Calculated properties

| formula | symmetry | system | theory | remark | result | measured |
|---|---|---|---|---|---|---|
| LuThAl6 | P-6m2 | neutral He interstitial, 24-atom cell, from the pure elements | DFT-LDA | doubtful: it includes the strain energy of another functional's geometry | defect formation energy 2.6 eV | - |
| Mg3ZnO4 (010) | C2/m | 6.0 Å thick | PET-OMat-S (machine-learned potential) | - | surface energy 1.8 J/m^2 | - |
| In4Si3GeO14 | R-3m | - | PBE+D3(BJ) | doubtful: it includes the strain energy of another functional's geometry | ΔH_f -2.1 eV atom⁻¹ | - |
| YTiCdSi2 | P3m1 | - | r²SCAN | doubtful: it includes the strain energy of another functional's geometry | mixing enthalpy with respect to P-3m1 YTi2Si2 and P-3m1 YCd2Si2 -18.93 meV per atom | - |
| Th | Fm-3m | (110) surface, 10.5 Å film | r²SCAN | - | WF 3.0 eV | Th (Fm-3m): work function = 3.42 eV (thermionic) |
| Ta2Nb2C3 (11-20) | R3m | 7.8 Å thick | GGA-PBEsol | - | WF 3.9 eV | - |
| Li2AuGa (110) | F-43m | 4.4 Å thick | r²SCAN | - | density of states within about 0.2 eV of the Fermi energy 0.213 states/eV per atom | - |
| orthorhombic Cu2GeSe3 (100) | - | 4.0 Å thick | GGA-PBE | - | E_vac − E_VBM 4.8 eV | - |
| WSSe | - | neutral V_Se in a sheet, calculated in a cell of 36 atoms | GGA-PBE | doubtful | CBM depth below vacuum 4.6 eV | - |
| Hf3Sb2S3 (10-10) | P-62m | 12.5 Å thick | DFT-LDA | - | WF 4.6 eV | - |
| SrCaZr2Nb4O16 | C2 | - | WC | - | CBM effective mass 1.19 m₀ | - |
| W4S3Se3Te2 | P3m1 | Sb_Te (site 1 of 2), site fraction 1/6 | r2SCAN+D3(BJ) | - | lattice parameter a 3.290 Å; c 26.27 Å; ⟨d_NN⟩ (dopant site, 3-fold coordination) 2.777 Å; relative change in mean atomic volume -0.530 % | - |
| L10 FePt | P4/mmm | (101) surface, 8.7 Å film | GGA-PBEsol | - | magnetic moment per atom 1.6 μB/atom | - |
| Sc5AlN6 | C2/m | C_N (next to 1 Al and 5 Sc), doped with 16.7% carbon | GGA-PBEsol | - | calculated energy separation between the highest filled and lowest empty states 0.000 eV | - |
| Sb3As | R-3m | neutral V_As, biaxially strained by +1.5% in the (0001) plane, supercell of 32 atoms, arsenic-rich | GGA-PBE | - | defect formation energy 1.3 eV | - |
| PbTiCl6 | R3 | - | rev-vdW-DF2 | - | lattice parameter a 6.797 Å; mass per unit volume 3.531 g/cc; mean nearest-neighbour (NN) spacing 2.418 Å; mean spacing of neighbouring layers 5.497 Å | - |
| In2AlGaSb4 | Pm | - | GGA-PBEsol | - | bulk modulus B 47 GPa | - |
| Rh2O3 | R-3c | Pt_Rh, site fraction 1/16 | GGA-PBEsol | doubtful | net spin magnetization integrated over the cell 0.331 Bohr magnetons; max. atomic spin moment m_s 0.067 Bohr magnetons | - |
| BiSb3Te6 | - | neutral Te vacancy (site 6 of 6) in a sheet, 20-atom cell, from the pure elements | PBEsol+D3(BJ) | doubtful: it includes the strain energy of another functional's geometry | defect formation energy 1.4 eV | - |
| Ga5P2As3 | Imm2 | - | GGA-PBEsol | without LO-TO splitting | ω_max(Γ) 364 cm-1 | - |
| CuGaI4 | C2/m | - | DFT-LDA | - | ΔH_f -0.6 eV atom⁻¹ | - |
| GeIn2Te4 | R-3m | sheet, 2 layers | r2SCAN+rVV10 | - | cleavage energy E_cl 0.3 J/m^2 | - |
| BN | P-6m2 | - | r2SCAN+rVV10 | - | ΔH_f -1.5 eV atom⁻¹ | BN (hexagonal, P63/mmc): formation enthalpy = -254.4 kJ/mol (298 K) |
| SrMn2O4 | C2/c | - | r²SCAN | - | max. atomic spin moment m_s 3.121 Bohr magnetons | - |
| LuSc3N4 | R-3m | Zr substituting for Sc (site 1 of 2), 1 in 12 | GGA-PBEsol | - | ΔE_sub -0.5 eV | - |
| spinel ZnIn2O4 | - | - | r²SCAN | - | CBM effective mass 0.21 m₀ | - |
| Zr3S2Se4 | P-3m1 | As_S, site fraction 1/8 | DFT-LDA | doubtful | net spin magnetization integrated over the cell 0.002 Bohr magnetons; max. atomic spin moment m_s 0.000 Bohr magnetons | - |
| ZrVB4 | Immm | - | GGA-PBE | - | density of states within about 0.4 eV of the Fermi energy 0.344 states/eV per atom | - |
| CdZn5O6 | P3m1 | neutral V_O (site 5 of 6), calculated in a cell of 36 atoms | GGA-PBE | - | mean outward displacement of first-shell atoms from the defect site -0.166 Å; maximum change in position of a host atom 0.299 Å | - |
| InGaSe2 | R3m | - | PBE+D3(BJ) | - | lattice parameter a 3.894 Å; c 24.34 Å | - |
| PtGe2 (010) | Pnnm | 9.3 Å thick | revPBE | doubtful: it includes the strain energy of another functional's geometry | surface energy 1.1 J/m^2 | - |
| LiOH | - | neutral V_O in a sheet, calculated in a cell of 24 atoms | revPBE | - | calculated maximum bandgap in the neighbourhood of the Fermi energy 3.260 eV; calculated energy separation between the highest filled and lowest empty states 3.260 eV | - |